First-principles data

DFT-r2SCAN run on As vacancy complexed with F near the interface of coherently strained In0.5Ga0.5As on InP(001), 0.8 Å into the In0.5Ga0.5As from interface 1 (remark: one site in one model; shallow levels aren't counted; its depth differs with its charge) finished: charge state stable throughout the band gap of In0.5Ga0.5As = 0.00 e
DFT-HSE06 run on O vacancy with 2 N in place of 2 O beside it near the interface of Al2O3 on As-terminated In0.5Ga0.5As(001), 1.0 Å into the amorphous Al2O3 from interface 1, the upper As-terminated (001) face of In0.5Ga0.5As against Al2O3 (remark: one site in one model; shallow levels aren't counted; includes a wider rearrangement of the stack; its depth differs with its charge) finished: charge state stable throughout the band gap of In0.5Ga0.5As = 0.00 e